aqueous cleavage of the Si-O bond of Si(OH)2(O⁻)-OSiH3 (a cluster model of SiO2 in an alkali) by water (helped by H3PO4), 3 further explicit waters, etchant at 1 mol/L, an alternative to the lowest path found, associative path; LC-ωPBE-D3(BJ)/SMD//B3LYP-D4 (remark: this method missed its lab check); Gibbs energy barrier at 25 °C (largest rise from the reactants or any minimum reached first): 58.8 kJ/mol
neutral Ge–Si bond hydrolysis in GeH(SiH$_3$)(OH)–SiH$_3$ (SiGe cluster model) in water, 3 further explicit waters, in pure water, a second alternative to the lowest path found, direct path with no adduct; PBE0-D3(BJ)/SMD//B3LYP-D4 (remark: this method missed its lab check; ωB97M-V's barriers for Ge and SiGe are far above those from measured etch rates); Gibbs energy barrier at 25 °C (largest rise from the reactants or any minimum reached first): 161.7 kJ/mol
hydrolysis of the Si-H bond of SiH(GeH$_3$)$_2$-H (SiGe cluster model) in water, 3 further explicit waters, in pure water, direct path with no adduct; ωB97M-V/C-PCM//B3LYP-D4 (remark: this method missed its lab check); Gibbs energy barrier at 25 °C (largest rise from the reactants or any minimum reached first): 138.3 kJ/mol; log10 of the Eyring rate per bond in s⁻¹ (25 °C, in pure water): -11.4
the aqueous oxidation of the Ge-H bond of GeH(GeH3)(OH)-H (a cluster model of germanium) by HO2⁻, 3 further explicit waters, etchant at 1 mol/L, an alternative to the lowest path found, one-step oxidation; r2SCAN-D4/SMD//B3LYP-D4 (remark: this method missed its lab check; ωB97M-V's barriers for Ge and SiGe are far above those from measured etch rates); Gibbs energy barrier at 25 °C (largest rise from the reactants or any minimum reached first): 69.3 kJ/mol
Si-N scission by H$_3$PO$_4$ (aqueous, H-rich nitride or polysilazane cluster model SiH$_2$(NH$_2$)-NHSiH$_3$), 3 further explicit waters, etchant at 1 mol/L, an alternative to the lowest path found, associative path; ωB97M-V/C-PCM//B3LYP-D4 (remark: this method missed its lab check; ωB97M-V's Si-N barriers are far below those from measured etch rates); Gibbs energy barrier at 25 °C (largest rise from the reactants or any minimum reached first): 45.1 kJ/mol
oxidative attack of H$_2$O$_2$ on the Ga–As bond of the Ga(OH)$_2$(H$_2$O)–AsH$_2$ cluster model of GaAs in water, no further explicit waters, etchant at 1 mol/L, multistep oxidation; ωB97M-V/C-PCM//B3LYP-D4 (remark: this method missed its lab check; B3LYP-D4 and ωB97M-V disagree, so the saddle may be misplaced; probably too high, as this functional overestimates saddles with a long O-O bond; the metal has fewer neighbors than in many solids, so may react far more easily than its film; the metal may hold too few waters; ωB97M-V's barriers on metals are below measured ones); Gibbs energy barrier at 25 °C (largest rise from the reactants or any minimum reached first): 123.9 kJ/mol; log10 of the Eyring rate per bond in s⁻¹ (25 °C, 1 mol/L of etchant): -8.9
cleavage of the In–As bond by aqueous HF$_2$⁻ in the In(OH)$_2$(H$_2$O)-AsH$_2$ cluster model of InAs, 3 further explicit waters, etchant at 1 mol/L, a path on which the metal first binds the new group; PBE0-D3(BJ)/SMD//B3LYP-D4 (remark: this method missed its lab check; the metal has fewer neighbors than in many solids, so may react far more easily than its film; the metal may hold too few waters; ωB97M-V's barriers on metals are below measured ones); Gibbs energy barrier at 25 °C (largest rise from the reactants or any minimum reached first, even off the path): 98.2 kJ/mol; log10 of the Eyring rate per bond in s⁻¹ (25 °C, 1 mol/L of etchant): -4.4
aqueous oxidation of the Ge-H bond of GeH(GeH3)2-H (a cluster model of germanium) by H2O2 with F⁻, 3 further explicit waters, etchant at 1 mol/L, its parts already together, one-step oxidation; PBE0-D3(BJ)/SMD//B3LYP-D4 (remark: this method missed its lab check; B3LYP-D4 and ωB97M-V disagree, so the saddle may be misplaced; ωB97M-V's barriers for Ge and SiGe are far above those from measured etch rates); Gibbs energy barrier at 25 °C (largest rise from the reactants or any minimum reached first): 128.9 kJ/mol; log10 of the Eyring rate per bond in s⁻¹ (25 °C, 1 mol/L of preassociated etchant): -9.8
scission of the Si–N bond in a corner Si(NH$_2$)-NH moiety of the Si$_4$(NH)$_6$ cage, a molecular model of silicon nitride with H substituents at the remaining corners, by aqueous OH⁻, 3 further explicit waters, etchant at 1 mol/L, associative path; ωB97M-V/SMD//B3LYP-D4 (remark: this method missed its lab check; ωB97M-V's Si-N barriers are far below those from measured etch rates); Gibbs energy barrier at 25 °C (largest rise from the reactants or any minimum reached first): 51.0 kJ/mol; log10 of the Eyring rate per bond in s⁻¹ (25 °C, 1 mol/L of etchant): 3.9; log10 of the second-order Eyring rate constant per bond in L mol⁻¹ s⁻¹ (25 °C, dilute limit): 3.9
the aqueous cleavage of the Si-N bond of Si(NH2)F2-N(SiH3)2 (a cluster model of silicon nitride) by HF2⁻, 3 further explicit waters, etchant at 1 mol/L, associative path; ωB97M-V/SMD//B3LYP-D4 (remark: this method missed its lab check; probably overstates the barrier, as another protonated group would leave first; ωB97M-V's Si-N barriers are far below those from measured etch rates); Gibbs energy barrier at 25 °C (largest rise from the reactants or any minimum reached first, even off the path): 71.8 kJ/mol; log10 of the Eyring rate per bond in s⁻¹ (25 °C, 1 mol/L of etchant): 0.2
Si–N bond cleavage in the silicon nitride cluster model Si(NH$_2$)$_2$(OH)-NHSiH$_3$ by two HF molecules in aqueous solution, 3 further explicit waters, etchant at 1 mol/L, its parts already together, associative path; PBE0-D3(BJ)/SMD//B3LYP-D4 (remark: this method missed its lab check; probably overstates the barrier, as another protonated group would leave first; ωB97M-V's Si-N barriers are far below those from measured etch rates); Gibbs energy barrier at 25 °C (largest rise from the reactants or any minimum reached first): 49.5 kJ/mol; log10 of the Eyring rate per bond in s⁻¹ (25 °C, 1 mol/L of preassociated etchant): 4.1
aqueous cleavage of the Zr-O bond of Zr(OH)3-OSi(OH)3 (a cluster model of a silicate of Zr) by water, 3 further explicit waters, in pure water, hydrolysis; PBE0-D3(BJ)/SMD//B3LYP-D4 (remark: this method missed its lab check; the metal has fewer neighbors than in many solids, so may react far more easily than its film; the metal may hold too few waters; ωB97M-V's barriers on metals are below measured ones; forms with a further bridge, which can be much lower, were left out); Gibbs energy barrier at 25 °C (largest rise from the reactants or any minimum reached first): 43.7 kJ/mol; log10 of the Eyring rate per bond in s⁻¹ (25 °C, in pure water): 5.1
aqueous cleavage of the Si-N bond of Si(NH2)-NH at a corner of the cage Si4(NH)6, whose other corners bear H (a cluster model of silicon nitride) by water, 3 further explicit waters, in pure water, an alternative to the lowest path found, direct path with no adduct; ωB97M-V/C-PCM//B3LYP-D4 (remark: this method missed its lab check; ωB97M-V's Si-N barriers are far below those from measured etch rates); Gibbs energy barrier at 25 °C (largest rise from the reactants or any minimum reached first): 93.1 kJ/mol
aqueous cleavage of the Ga-N bond of [Ga(OH)3-NH2]⁻ (a cluster model of GaN in an alkali) by water, 3 further explicit waters, in pure water, hydrolysis; LC-ωPBE-D3(BJ)/SMD//B3LYP-D4 (remark: this method missed its lab check; the metal has fewer neighbors than in many solids, so may react far more easily than its film; the metal may hold too few waters; ωB97M-V's barriers on metals are below measured ones); Gibbs energy barrier at 25 °C (largest rise from the reactants or any minimum reached first): 4.5 kJ/mol; log10 of the Eyring rate per bond in s⁻¹ (25 °C, in pure water): 12.0
aqueous cleavage of the Ge-H bond of GeH(GeH3)2-H (a cluster model of germanium) by F⁻ with NH4⁺, 3 further explicit waters, etchant at 1 mol/L, its parts already together, direct path with no adduct; LC-ωPBE-D3(BJ)/SMD//B3LYP-D4 (remark: this method missed its lab check; ωB97M-V's barriers for Ge and SiGe are far above those from measured etch rates); Gibbs energy barrier at 25 °C (largest rise from the reactants or any minimum reached first): 152.0 kJ/mol; log10 of the Eyring rate per bond in s⁻¹ (25 °C, 1 mol/L of preassociated etchant): -13.8
aqueous GeH$_2$(OH)-SiH$_3$ + F⁻ reaction (Ge–Si cleavage, SiGe cluster model), 3 further explicit waters, etchant at 1 mol/L, an alternative to the lowest path found, direct path with no adduct; LC-ωPBE-D3(BJ)/SMD//B3LYP-D4 (remark: this method missed its lab check; rough, as a constrained structure stands in for a saddle; ωB97M-V's barriers for Ge and SiGe are far above those from measured etch rates); Gibbs energy barrier at 25 °C (largest rise from the reactants or any minimum reached first): 157.1 kJ/mol
reaction of H$_3$PO$_4$ with In(OH)$_2$(H$_2$O)–NHIn(OH)$_2$(H$_2$O) (model compound for InN) that cleaves the In–N linkage in aqueous solution, 3 further explicit waters, etchant at 1 mol/L, an alternative to the lowest path found, a path on which the metal first binds the new group; PBE0-D3(BJ)/SMD//B3LYP-D4 (remark: this method missed its lab check; the metal has fewer neighbors than in many solids, so may react far more easily than its film; the metal may hold too few waters; ωB97M-V's barriers on metals are below measured ones; forms with a further bridge, which can be much lower, were left out); Gibbs energy barrier at 25 °C (largest rise from the reactants or any minimum reached first): 82.5 kJ/mol
cleavage of the Ge–O bond by aqueous HF$_2$⁻ in the Ge(OH)$_2$F-OGe(OH)$_3$ cluster model of GeO$_2$, 3 further explicit waters, etchant at 1 mol/L, associative path; r2SCAN-D4/SMD//B3LYP-D4 (remark: this method missed its lab check); Gibbs energy barrier at 25 °C (largest rise from the reactants or any minimum reached first): 29.1 kJ/mol; log10 of the Eyring rate per bond in s⁻¹ (25 °C, 1 mol/L of etchant): 7.7
the aqueous cleavage of the Si-N bond of Si(NH2)2(OH)-NHSiH3 (a cluster model of silicon nitride) by water (helped by acetic acid), 3 further explicit waters, etchant at 1 mol/L, associative path; PBE0-D3(BJ)/SMD//B3LYP-D4 (remark: this method missed its lab check; probably overstates the barrier, as another protonated group would leave first; ωB97M-V's Si-N barriers are far below those from measured etch rates); Gibbs energy barrier at 25 °C (largest rise from the reactants or any minimum reached first): 44.4 kJ/mol; log10 of the Eyring rate per bond in s⁻¹ (25 °C, 1 mol/L of etchant): 5.0
splitting of the germanium model compound GeH$_2$F-GeH$_3$ at the Ge-Ge bond by the OH⁻ anion in water, 3 further explicit waters, etchant at 1 mol/L, associative path; PBE0-D3(BJ)/SMD//B3LYP-D4 (remark: this method missed its lab check; ωB97M-V's barriers for Ge and SiGe are far above those from measured etch rates); Gibbs energy barrier at 25 °C (largest rise from the reactants or any minimum reached first): 75.5 kJ/mol; log10 of the Eyring rate per bond in s⁻¹ (25 °C, 1 mol/L of etchant): -0.4
the aqueous cleavage of the Si-O bond of Si(CH3)3-OSiH3 (a cluster model of a low-k organosilicate) by NH2OH (by its O), 3 further explicit waters, etchant at 1 mol/L, associative path; r2SCAN-D4/SMD//B3LYP-D4 (remark: this method missed its lab check); Gibbs energy barrier at 25 °C (largest rise from the reactants or any minimum reached first): 107.9 kJ/mol; log10 of the Eyring rate per bond in s⁻¹ (25 °C, 1 mol/L of etchant): -6.1
aqueous cleavage of the Si-O bond of Si(OH)3-OAl(OH)3⁻ (a cluster model of a silicate of Al) by HF, 3 further explicit waters, etchant at 1 mol/L, an alternative to the lowest path found, associative path; LC-ωPBE-D3(BJ)/SMD//B3LYP-D4 (remark: this method missed its lab check; the metal has fewer neighbors than in many solids, so may react far more easily than its film; the metal may hold too few waters; forms with a further bridge, which can be much lower, were left out); Gibbs energy barrier at 25 °C (largest rise from the reactants or any minimum reached first): 72.2 kJ/mol
aqueous oxidation of the Si-H bond of Si(SiH3)(PH2)(OH)-H (a cluster model of silicon with phosphorus) by peracetic acid, 3 further explicit waters, etchant at 1 mol/L, multistep oxidation; PBE0-D3(BJ)/SMD//B3LYP-D4 (remark: this method missed its lab check); Gibbs energy barrier at 25 °C (largest rise from the reactants or any minimum reached first): 94.6 kJ/mol; log10 of the Eyring rate per bond in s⁻¹ (25 °C, 1 mol/L of etchant): -3.8
the aqueous cleavage of the Zn-O bond of Zn(OH)(H2O)2-OZn(OH)(H2O)2 (a cluster model of an oxide of In, Ga, Zn or Sn, such as IGZO or ITO) by OH⁻, 3 further explicit waters, etchant at 1 mol/L, hydrolysis; ωB97M-V/SMD//B3LYP-D4 (remark: this method missed its lab check; the metal has fewer neighbors than in many solids, so may react far more easily than its film; the metal may hold too few waters; ωB97M-V's barriers on metals are below measured ones; forms with a further bridge, which can be much lower, were left out); Gibbs energy barrier at 25 °C (largest rise from the reactants or any minimum reached first): 42.0 kJ/mol; log10 of the Eyring rate per bond in s⁻¹ (25 °C, 1 mol/L of etchant): 5.4